First-principles data

formula	case	functional	remark	result
amorphous Si<sub>3</sub>N<sub>4</sub> with surface densities of 4.3 NH<sub>2</sub> and 4.3 NH per nm²	reaction [C5HF6O2]* + HfCl4 → Cl* + [C5HF6O2]HfCl3 at a full inhibitor layer of hexafluoroacetylacetone (enol) (bound by Hhfac + NH2* → C5HO2F6* + NH3; 1.7 per nm²), less one molecule per cell,, 1.16 nm² supercell, gas pressure 10 Pa	transition-state theory on optB88-vdW//r²SCAN+rVV10	not checked against measurements; from a constrained structure, not a true saddle; its edge-sharing tetrahedra may be unusually reactive; one patch of a glass that a learned potential made; other bonds change too; the slab has a lower form; with estimated vibrations	log k (base 10, k in s⁻¹) for the surface reaction from the adsorbed state at 250 °C -7.7
a-HfO<sub>2</sub> with an OH site density of 6.7 sites/nm²	reaction O-H* + HfCp2Me2 → O-Hf(C5H5)2Me* + CH4 (HfCp2Me2 = bis(cyclopentadienyl)dimethylhafnium) at a full inhibitor layer of butanethiol (bound by BuSH + OH* → C4H9S* + H2O; 3.3 per nm²), less one molecule per cell,, 1.19 nm² supercell, gas pressure 10 Pa	transition-state theory on rev-vdW-DF2//r²SCAN+rVV10	not checked against measurements; from a constrained structure, not a true saddle; one patch of a glass that a learned potential made; the top may be a constrained point on the way into the layer; with estimated vibrations	Arrhenius activation energy of the reaction from the adsorbed state at 250 °C 0.46 eV; log k (base 10, k in s⁻¹) for the surface reaction from the adsorbed state at 250 °C 6.8; log10 of the back-reaction rate constant in s⁻¹ at 250 °C -10.8; decadic logarithm of the reaction probability per incident molecule at 250 °C -4.9